{"compound": "ScAlSeS2", "space_group": "Cmc21", "system": "point defect P_S", "method": "the study of a defect (r2SCAN+rVV10, along one configuration coordinate)", "remark": "relaxed again to a b axis 8% shorter than its try's", "room-temperature width of the acceptor's emission band [eV]": 0.44, "defect's Huang-Rhys factor": 20.0}